{"compound": "CaNi2Si", "space_group": "P63/mmc", "method": "DFT-r2SCAN", "plasma energy (a) [eV]": 6.6, "plasma energy (c) [eV]": 2.7}
{"compound": "tetragonal tantalum disilicide", "space_group": "I4/mmm", "method": "DFT-r2SCAN", "plasma energy [eV]": 5.9, "root mean square Fermi speed [×10⁶ m/s]": 0.86, "states of both spins at Fermi level [per eV per atom]": 0.26, "electron phonon coupling lambda": 0.31, "transport electron phonon coupling": 0.32, "phonon energy below which half of the transport coupling lies [meV]": 31, "experiment": "TaSi2 (P6222): plasma energy 3.45 eV (optical)"}